{"formula": "TiZrSnS2Se4", "sg": "Cm", "xc": "rVV10", "remark": "doubtful: the cell and its end members may not have kept one structure", "alloy formation enthalpy from the C2/m parent compounds TiSn₂S₂Se₄ and TiZr₂S₂Se₄ [meV atom⁻¹]": 9.146}